DFT results

When CdZn3Te4 (#38) (+1.6% strain applied along the [001] axis) is calculated with DFT (PBE), the longest distance from Zn to its first shell of neighbours is 2.718 Å and the mean transverse strain is -0.564 %. We ran DFT (PBEsol) on wurtzite-derived zinc silicon nitride and found that its longest distance from Zn to its first shell of neighbours is 2.041 Å. When Cd5ZnSSe5 (Pm) (+1.2% uniaxial strain along [010]) is calculated with DFT (PBE), the longest distance from Zn to its first shell of neighbours is 2.532 Å and the mean transverse strain is -0.399 %. We ran DFT (PBEsol) on MgHgZnTe3 (#44) (-2% strain applied along the [010] axis) and found that its longest distance from Zn to its first shell of neighbours is 2.649 Å and its mean transverse strain is 0.653 %. We ran DFT (PBEsol) on ZnSiO3 (Cm) (-2% biaxial strain in the (001) plane) and found that its longest distance from Zn to its first shell of neighbours is 2.204 Å and its strain normal to the (001) plane is 1.507 %. We ran DFT (PBE) on MgCdZn2Se4 (#6) ((001)-plane biaxial strain: +0.8%) and found that its longest distance from Zn to its first shell of neighbours is 2.547 Å and its strain normal to the (001) plane is -0.724 %. When MgCdZn2Te4 (Cm) (+0.75% biaxial strain in the (001) plane) is calculated with r2SCAN meta-GGA, the longest distance from Zn to its first shell of neighbours is 2.683 Å and the strain normal to the (001) plane is -0.746 %. We ran DFT (PBEsol) on Ni5AuZn6 (#47) ((100)-plane biaxial strain: +2%) and found that its longest distance from Zn to its first shell of neighbours is 2.950 Å and its strain normal to the (100) plane is -3.047 %. When Cd2ZnTe3 (Cmc21) is calculated with DFT (PBEsol), the longest distance from Zn to its first shell of neighbours is 2.660 Å. We ran DFT (PBE) on Mg3Cd3Zn2S8 (#12) (under an applied pressure of 6 GPa) and found that its longest distance from Zn to its first shell of neighbours is 2.550 Å and its change in volume is -6.577 %. We ran DFT (PBEsol) on CdZn3S3Se (#6) ((001)-plane biaxial strain: +1%) and found that its longest distance from Zn to its first shell of neighbours is 2.471 Å and its strain normal to the (001) plane is -0.911 %. We ran DFT (PBE) on CdZn3Se4 (#25) ((100)-plane biaxial strain: +2.4%) and found that its longest distance from Zn to its first shell of neighbours is 2.548 Å and its strain normal to the (100) plane is -1.696 %. When MgZnSe2 (#8) ((100)-plane biaxial strain: +0.8%) is calculated with r2SCAN meta-GGA, the longest distance from Zn to its first shell of neighbours is 2.483 Å and the strain normal to the (100) plane is -0.745 %. When MgCdZn2O4 (#8) (-1.5% strain applied along the [010] axis) is calculated with DFT (PBEsol), the longest distance from Zn to its first shell of neighbours is 2.021 Å and the mean transverse strain is 0.551 %. When ZnHgSSe (#25) is calculated with r2SCAN meta-GGA, the longest distance from Zn to its first shell of neighbours is 2.457 Å. When MgZnO2 (#8) (+1.2% strain applied along the [010] axis) is calculated with r2SCAN meta-GGA, the longest distance from Zn to its first shell of neighbours is 1.991 Å and the mean transverse strain is -0.436 %.